With HSE06-D3(BJ)//r²SCAN+rVV10, we obtain for the reaction Hf(NMe2)4 → HfC8H24N4(H)* (in which the surface's O-H bond parts, with what it took from the surface in brackets; Hf(NMe2)4 = tetrakis(dimethylamido)hafnium) at a full inhibitor layer of CF3C2H4SH (bound by CF3C2H4SH + OH* → C3H4SF3* + H2O; 3.3 per nm²) on amorphous HfO2 surface with an OH density of 6.7 nm⁻² (1.19 nm² of surface per supercell) (remark: not checked against measurements; one patch of a glass that a learned potential made) an energy of the adsorbed products relative to the separated reactants of -1.29 eV.

Calculations on the reaction Ru(tmm)(CO)3 → Ru(tmm)(CO)2* + CO (Ru(tmm)(CO)3 = tricarbonyl(trimethylenemethane)ruthenium) at a full inhibitor layer of (dimethylamino)trimethylsilane (bound by SiMe3(NMe2) + H* → SiC3H9* + C2H7N; 3.4 per nm²), less one molecule per cell, on Si(100)(2×1) saturated with one OH/H pair per dimer (all OH on one side of the row) (1.18 nm² of surface per supercell) with rev-vdW-DF2//r²SCAN+rVV10 (remark: not checked against measurements) yield an energy of the adsorbed products relative to the separated reactants of 1.24 eV and an energy of the separated products relative to the separated reactants of 1.25 eV.